Computed values

* orthorhombic ZnSnN2 (Pna21): r2SCAN+rVV10 volume 13 Å³/atom
* Zn2AuAlTe4 (Pmn21): DFT-HSE06 computed band gap 1.8 eV
* AgCd2AlS4(102) (I-42m): DFT-r2SCAN surface energy 0.5 J/m2
* LuCuTeSe (P3m1), temperature: 300: Boltzmann equation in PET-MAD, on a structure that the potential relaxed and DFT didn't share of the lattice thermal conductivity that is tunnelling between modes at 300 K by the Boltzmann equation in a learned potential 1.90 %, share of the heat-carrying phonons' scattering that is by four-phonon collisions at 300 K by the Boltzmann equation in a learned potential 9.2 %, free path beyond which half of the heat is carried at 300 K by the Boltzmann equation in a learned potential 62.6 nm, lattice thermal conductivity along a at 300 K by the Boltzmann equation in a learned potential 4.20 W/(m K), lattice thermal conductivity along b at 300 K by the Boltzmann equation in a learned potential 4.20 W/(m K), lattice thermal conductivity along c at 300 K by the Boltzmann equation in a learned potential 2.80 W/(m K)
* alpha-magnesium dihydride (P42/mnm): a calculation of effective masses (r2SCAN on HSE06's structure, without spin-orbit coupling) density-of-states mass of the electrons 1.29 mₑ, density-of-states mass of the holes 8.74 mₑ, mean hole mass 1.38 mₑ, electrons' least distance to the next band, among the states near their edge 0.15 eV, electron mass in the lightest direction 0.50 mₑ, electron mass in the heaviest direction 0.51 mₑ
* Li2In3Sn3 (P-3m1): DFT-r2SCAN root-mean-square Fermi velocity 5.99 10⁵ m/s, plasma frequency along a 3.25 eV, plasma frequency along b 3.25 eV, plasma frequency along c 2.31 eV
* Zn2Ga3RhO8 (R-3m), carriers: electrons: PBEsol, with HSE06's band energies electron mobility from full matrix elements, along the best axis 250 cm²/(V s), electron mobility in the basal plane, where the crystal is tetragonal, trigonal or hexagonal 230 cm²/(V s), electron mobility along c, where the crystal is tetragonal, trigonal or hexagonal 250 cm²/(V s), weighted electron mobility, the mobility times the density-of-states mass to the power 3/2 40 cm²/(V s), momentum relaxation time of electrons 42 fs, size of the Seebeck coefficient with 10¹⁸ electrons per cm³, by that model 290 μV/K
* Ga2Al3SI9 (P1): DFT-HSE06 computed band gap 4.1 eV